Computed values

| crystal | system | functional | remark | transition-state energy referenced to the vapour-phase reactant [eV] |
|---|---|---|---|---|
| reaction Ru(C6H6)(tmm)* → Ru(tmm)* + C6H6* on Ru(0001) precovered with 10.1 H per nm² | 1.59 nm² cell, tmm: trimethylenemethane | rev-vdW-DF2 | this method missed its lab check on clean surfaces' barriers; the search may have missed a lower arrangement of the layer; any barrier to entering the layer is left out; DFT didn't follow the whole path | -0.44 |
| reaction Mo((CH3)3CN)2(N(CH3)2)2* → Mo((CH3)3CN)2(CH3NCH2)(N(CH3)2)* + H* on Mo(321) precovered with 3.0 N(CH3)2 per nm² | periodic surface cell of 1.67 square nanometres | r2SCAN+rVV10//rev-vdW-DF2 | the same calculation in rev-vdW-DF2 missed its lab check on clean surfaces' barriers; any barrier to entering the layer is left out; further bonds break past the saddle | -0.32 |
| Ir(CH₂CHCH₂)₃(ads) → Ir(CH₂CHCH₂)₂(ads) + CH₂CHCH₂(ads) on O-covered Ir(111), initial O coverage 5.0 atoms nm⁻² | periodic surface cell of 1.61 square nanometres | optB88-vdW//rev-vdW-DF2 | the same calculation in rev-vdW-DF2 missed its lab check on clean surfaces' barriers; any barrier to entering the layer is left out; DFT didn't follow the whole path | -1.26 |